DFT results

Ba2CuTaS6 (space group P-3m1) by r²SCAN -> total magnetic moment per atom 0.00 μ_B/atom